Computed values

| Formula | System | Method | Remark | Initial-state contribution to the Ga 1s binding energy shift from the average over Ga atoms in the defect-free film [eV] | Initial-state ΔBE(Ga 1s) vs. the same atom without the defect [eV] |
|---|---|---|---|---|---|
| amorphous In-Ga oxide (In:Ga = 1:2) | Ga atom (bonded to 4 O; 3.19 Å from the defect) at interstitial H (charge -1; as H on metal; nearest metals In at 1.8 Å, Ga at 1.9 Å, Ga at 3.2 Å, In at 3.3 Å and Ga at 3.7 Å) | r2SCAN | not checked against measurements; a learned potential made the glass; usually not the lowest form at this charge; without the cell's charged background, about 0.2 eV higher per unit of positive charge; with the core hole its sign may differ | 0.04 | -0.22 |
| amorphous In-Ga-Zn-O (In:Ga:Zn = 2:1:3) | Ga atom (bonded to 4 O; to 5 O without the defect; 3.24 Å from the defect) at an O vacancy (charge +2; the missing O was bonded to 1 In, 1 Ga and 2 Zn; nearest metals Zn at 1.8 Å, In at 2.1 Å, Zn at 2.5 Å, Ga at 2.7 Å and Zn at 3.1 Å) | r2SCAN | not checked against measurements; a learned potential made the glass; includes a lasting rearrangement of the glass; without the cell's charged background, about 0.2 eV higher per unit of positive charge; with the core hole its sign may differ | 0.26 | 0.22 |
| amorphous InGaZnO4 with a low mass density of 5.53 g cm⁻³ | Ga atom (bonded to 4 O; 2.95 Å from the defect) at an O vacancy (charge 0; the missing O was bonded to 1 Ga and 2 Zn; nearest metals Ga at 1.4 Å, Zn at 1.8 Å, Ga at 2.9 Å, Zn at 3.1 Å and Ga at 3.8 Å) | r2SCAN | not checked against measurements; a learned potential made the glass; with the core hole its sign may differ | -0.39 | -0.26 |
| am-Ga2O3 | Ga atom (bonded to 5 O; 3.75 Å from the defect) at an O vacancy (charge 0; the missing O was bonded to 3 Ga; nearest metals Ga at 1.3 Å, Ga at 1.7 Å, Ga at 3.0 Å, Ga at 3.2 Å and Ga at 3.3 Å) | r2SCAN | not checked against measurements; a learned potential made the glass; includes a lasting rearrangement of the glass; with the core hole its sign may differ | 0.47 | 0.45 |
| amorphous In-Ga-Zn oxide (In:Ga:Zn = 4:1:1) | Ga atom (bonded to 4 O; 3.63 Å from the defect) at an O vacancy (charge +2; the missing O was bonded to 3 In and 1 Zn; nearest metals In at 2.3 Å, In at 2.4 Å, In at 2.4 Å, Zn at 2.7 Å and Ga at 3.6 Å) | r2SCAN | not checked against measurements; a learned potential made the glass; includes a lasting rearrangement of the glass; without the cell's charged background, about 0.2 eV higher per unit of positive charge; with the core hole its sign may differ | -0.25 | 0.05 |
| amorphous In-Ga-Zn-O (In:Ga:Zn = 1:2:1) | Ga atom (bonded to 5 O; to 4 O without the defect; 3.95 Å from the defect) at interstitial H (charge -1; as a hydroxyl; nearest metals Ga at 2.3 Å, In at 2.4 Å, Ga at 2.6 Å, Zn at 2.6 Å and In at 2.6 Å) | r2SCAN | not checked against measurements; a learned potential made the glass; metals trap two of the electrons, and in HSE06 such forms are almost never as stable as charge +1; includes a lasting rearrangement of the glass; without the cell's charged background, about 0.2 eV higher per unit of positive charge; with the core hole its sign may differ | -0.36 | -0.67 |
| Ga-Zn-O in the amorphous phase (Ga:Zn at. ratio 5:1) | Ga atom (bonded to 4 O; 3.83 Å from the defect) at an O vacancy (charge 0; the missing O was bonded to 3 Ga; nearest metals Ga at 1.6 Å, Ga at 1.6 Å, Ga at 2.3 Å, Ga at 3.3 Å and Ga at 3.7 Å) | r2SCAN | not checked against measurements; a learned potential made the glass; with the core hole its sign may differ | -0.17 | 0.09 |
| amorphous In-Ga-Zn oxide (In:Ga:Zn = 1:1:4) | Ga atom (bonded to 4 O; 3.85 Å from the defect) at an O vacancy holding one H (charge -1; as H on metal; the missing O was bonded to 4 Zn; nearest metals Zn at 1.5 Å, Zn at 1.7 Å, In at 2.1 Å, Zn at 2.7 Å and Zn at 3.3 Å) | r2SCAN | not checked against measurements; a learned potential made the glass; it may ionize in a larger cell; metals trap two of the electrons, and in HSE06 such forms are almost never as stable as charge +1; without the cell's charged background, about 0.2 eV higher per unit of positive charge; with the core hole its sign may differ | 0.12 | 0.05 |